amorphous InGaZnO$_{4}$, In atom (bonded to 6 O; 3.47 Å from the defect) at an O vacancy holding one H (charge +1; as H on metal; the missing O was bonded to 2 Ga and 1 Zn; nearest metals Ga at 1.8 Å, Zn at 2.0 Å, Ga at 2.8 Å, In at 2.9 Å and In at 3.4 Å); r2SCAN meta-GGA (remark: such values missed their lab check, which had only other elements; a learned potential made the glass; includes a lasting rearrangement of the glass; the sign means little, as η is near 1); ¹¹⁵In quadrupolar coupling constant C_Q -142 MHz; quadrupole asymmetry parameter η 0.91
amorphous InGaZnO_x (In/Ga/Zn molar ratio 4/1/1), In atom (with a share of the trapped electrons; neighbours O at 2.16, 2.22, 2.25, 2.27 and 2.61 Å; nearest metal In at 2.73 Å; 5.83 Å from the defect) at an O vacancy holding one H (charge -1; as H on metal; the missing O was bonded to 3 In and 1 Zn; nearest metals Zn at 1.6 Å, In at 2.1 Å, In at 2.2 Å, In at 3.6 Å and In at 3.7 Å); HSE06 on r2SCAN geometries (remark: such values missed their lab check, which had only other elements; a learned potential made the glass; it may ionize in a larger cell; metals trap two of the electrons, and in HSE06 such forms are almost never as stable as charge +1; includes a lasting rearrangement of the glass); ¹¹⁵In quadrupolar coupling constant C_Q -269 MHz; quadrupole asymmetry parameter η 0.76
amorphous In-Ga-Zn oxide (In:Ga:Zn = 2:1:1), In atom (bonded to 5 O at 2.07 to 2.26 Å), defect-free, quenched sample 3; LAK on r2SCAN geometries (remark: such values missed their lab check, which had only other elements; a learned potential made the glass); ¹¹⁵In quadrupolar coupling constant C_Q -69 MHz
non-crystalline In-Ga oxide of metal composition In:Ga = 3:1, In atom (bonded to 6 O; 3.25 Å from the defect) at interstitial H (charge +1; as a hydroxyl; nearest metals In at 2.5 Å, In at 2.6 Å, In at 2.8 Å, In at 2.9 Å and In at 2.9 Å); LAK on r2SCAN geometries (remark: such values missed their lab check, which had only other elements; a learned potential made the glass); ¹¹⁵In quadrupolar coupling constant C_Q 176 MHz
non-crystalline In-Ga oxide of metal composition In:Ga = 1:1, In atom (bonded to 7 O at 2.05 to 2.42 Å), defect-free, melt-quenched sample 1; r2SCAN with semicore states (remark: such values missed their lab check, which had only other elements; a learned potential made the glass); ¹¹⁵In quadrupolar coupling constant C_Q -338 MHz
amorphous InGaZnO_x (In/Ga/Zn molar ratio 4/2/3), In atom (bonded to 5 O at 2.10 to 2.20 Å), defect-free, melt-quenched sample 3; r2SCAN meta-GGA (remark: such values missed their lab check, which had only other elements; a learned potential made the glass); ¹¹⁵In quadrupolar coupling constant C_Q 191 MHz; quadrupole asymmetry parameter η 0.61